Calculated properties

At the r²SCAN level, an ordered alloy with Si substituting for 1 of 8 As atoms in gallium monoarsenide (GaAs) (#216) (electrically neutral F-43m cell of Ga8As7Si, tensile test along [111], fully relaxed apart from the imposed strain) shows a shortest Ga-As distance (among the unstrained crystal's neighbours, at the highest stress) of 2.47 Å, a longest Ga-As distance (among the unstrained crystal's neighbours, at the highest stress) of 2.86 Å, a shortest Ga-Si distance (among the unstrained crystal's neighbours, at the highest stress) of 2.45 Å and a longest Ga-Si distance (among the unstrained crystal's neighbours, at the highest stress) of 2.63 Å.